Simulation summary

| Crystal | Symmetry | Case | Functional | Remark | Result |
|---|---|---|---|---|---|
| α-SnO | P4/nmm, no. 129 | P dopant on a Sn site (PSn) | HSE | - | nearest-neighbor P-O distance (charge state +1) 1.63 Å; phosphorus displacement from the lattice site in the +1 charge state 0.60 Å |
| amorphous SiO₂ surface bearing 4.1 OH groups per nm² | - | reaction O-H* + ZrCp(NMe2)3 → O-Zr(NMe2)3* + CpH (ZrCp(NMe2)3 = (cyclopentadienyl)tris(dimethylamido)zirconium), 1.45 nm² supercell | r2SCAN+rVV10 | not checked against measurements; includes a surface proton's move; one patch of a glass that a learned potential made; the slab has a lower form | energy of the adsorbed products relative to the separated reactants -1.06 eV; ΔE_rxn (separated reactants → separated products) -0.65 eV; desorption energy of the gaseous by-product 0.41 eV |
| a free-standing (110) film of 8 cation layers cut from polar orthorhombic (Pca21) ZrO2 | - | polar axis c, with 1 H2O taken up on each face per 37 Å² cell | PBEsol on r2SCAN+rVV10 geometries | not checked against measurements | energy above the monoclinic bulk (space group P21/c), with H₂O referenced to the free molecule at 0 K 254.6 meV per cation; relative energy of the parent bulk polymorph, referenced to bulk monoclinic P21/c 52.3 meV per cation |
| pair of neutral B and C atoms in vacuum | - | lowest-energy electronic solution found, classical scattering integral over the repulsive part of the pair potential, energy as ECM | scalar-relativistic ωB97M-V | not checked against measurements | transport cross section at 100 eV 1.05 Å²; transport cross section at 300 eV 0.450 Å²; transport cross section at 1000 eV 0.156 Å²; transport cross section at 3000 eV 0.0469 Å² |
| TaB₂ | P6/mmm, no. 191 | migration of the H interstitial | r²SCAN | not checked against measurements; the real crystal is probably full of vacancies, unlike this ideal one | migration barrier for 3D diffusion without ZPE correction 1.17 eV; 3D migration energy barrier Em with zero-point correction 1.16 eV |
| wurtzite GaN with Mg on 6.25% of the cation sites and Mo on 2.08% of the cation sites | - | stress-free, one quasi-random Ga44Mg3MoN48 cell | DFT-LDA | not checked against measurements | lattice parameter a 3.170 Å; lattice parameter c 5.149 Å |
| amorphous In-Ga-Zn oxide (In:Ga:Zn = 2:1:1) | - | In atom (bonded to 6 O at 2.15 to 2.23 Å), defect-free, quenched sample 1 | r2SCAN with semicore states | such values missed their lab check, which had only other elements; a learned potential made the glass; the sign means little, as η is near 1 | ¹¹⁵In quadrupolar coupling constant C_Q -69 MHz |
| (110)Si/SiO₂ structure | - | O atom (bonded to 2 Si at 1.59 to 1.72 Å with an angle of 130°; 2.3 Å from the defect's centre; 1.2 Å into the amorphous SiO2 from the interface) at interstitial H (charge -1; 0.1 Å into the Si from the interface) in a stack | r2SCAN ΔSCF on HSE06 geometries | atoms' shifts narrowly missed their lab check; one small model of the interface | EB(O 1s, with defect) − EB(O 1s, same atom without defect) -1.28 eV |
| amorphous In-Ga-Zn oxide (In:Ga:Zn = 4:2:3) | - | O atom (bonded to 3 In and 1 Zn; 2.14 Å from the defect) at interstitial H (charge -1; as a hydroxyl; nearest metals Zn at 2.3 Å, Zn at 2.3 Å, Zn at 2.5 Å, In at 2.7 Å and In at 3.1 Å) | LAK on r2SCAN geometries | such values missed their lab check; a learned potential made the glass; it may ionize in a larger cell; metals trap two of the electrons, and in HSE06 such forms are almost never as stable as charge +1 | ¹⁷O QCC (C_Q) 2.12 MHz |
| 2H-WS2 | P63/mmc | Re on W's site | HSE | - | E_ZPL (hole capture, initial charge 0) 1.03 eV; lattice reorganization energy λ (h⁺ capture, initial q = 0) 0.26 eV; average phonon energy for hole capture in charge state 0 21 meV; lower bound on the Huang–Rhys factor S for hole capture in charge state 0 12.4; classical energy barrier for hole capture by multiphonon emission at charge 0 0.58 eV; emission peak energy for radiative hole capture in charge state 0 0.77 eV |
| bare Ru(0001) | - | surface Ru atom (bonded to 9 Ru, and to 2 C of the adsorbate; level with the adsorbate-free surface's top heavy atom; one of 2 alike) beside intact adsorbed pyridine, coverage 0.99 per nm² | RPBE ΔSCF on r2SCAN+rVV10 geometries | its lab check passed, but had no case like this | Fermi-referenced Ru 3d5/2 XPS binding energy calibrated to a single measured peak 279.75 eV; binding energy offset of the ruthenium 3d5/2 photoemission peak from the substrate's own peak -0.24 eV |
| the reactant complex of the gas-phase abstraction Ru(acac)2(CO)2 + H → Ru(CH3C(O)CHC(CH2)O)(acac)(CO)2 + H2 | - | doublet; acac: acetylacetonate | ωB97X-D3(BJ) | - | C–H distance (bond broken in the reaction) 1.10 Å; MBO(C–H) for the bond broken during the reaction 0.96; interatomic distance for the H-H bond made in the reaction 3.52 Å; MBO(H–H) for the bond made in the reaction 0.00 |
| SiHF₃ adsorbed on Ru/Si-terminated CsCl-type RuSi(110) | - | - | detailed balance with unit sticking on optB88-vdW//rev-vdW-DF2 | the same calculation in rev-vdW-DF2 missed its lab check on binding energies; a pose with a barely broken bond is lower; some starts fell apart, so it may be short-lived | log10 of the desorption rate constant in s⁻¹ at 200 °C 12.8; log10 of the desorption rate constant in s⁻¹ at 300 °C 13.1; log10 of the desorption rate constant in s⁻¹ at 400 °C 13.2 |
| β-Si₃N₄(0001) substrate with reactive-site densities of 6.0 NH₂/nm² and 6.0 NH/nm² | - | reaction N-H* + SiHCl3 → N-SiHCl2* + HCl (first ligand exchange), 1.50 nm² surface cell | transition-state theory on rev-vdW-DF2//r2SCAN+rVV10 | r2SCAN+rVV10 missed its lab check on barriers; a lower path may exist | log₁₀ of the rate of crossing the barrier from the gas, per free site, in s⁻¹, at p = 1 Torr and T = 100 °C 3.5; log₁₀ of the rate of crossing the barrier from the gas, per free site, in s⁻¹, at p = 1 Torr and T = 200 °C 2.8; log₁₀ of the rate of crossing the barrier from the gas, per free site, in s⁻¹, at p = 1 Torr and T = 300 °C 2.5; log₁₀ of the rate of crossing the barrier from the gas, per free site, in s⁻¹, at p = 1 Torr and T = 400 °C 2.2 |
| the reaction CHCHCHCHCHCH* → CHCHCHCHCHC* + H* on Co(0001) | - | - | harmonic transition-state theory on optB88-vdW//rev-vdW-DF2 | the same calculation in rev-vdW-DF2 missed its lab check on barriers | 200 °C forward rate constant, log10(k/s⁻¹) 9.1; 300 °C forward rate constant, log10(k/s⁻¹) 9.8; 400 °C forward rate constant, log10(k/s⁻¹) 10.4; lg(k_rev/s⁻¹) at 300 °C, site-normalised, unit coverages 9.0 |
| TiSi₂ | Fddd, no. 70 | isolated 2.98 nm thick (001) slab, a < b < c, 14 atomic layers thick | PBEsol on rescaled r2SCAN geometries | - | density of states at the Fermi level 0.389 states/(eV atom) |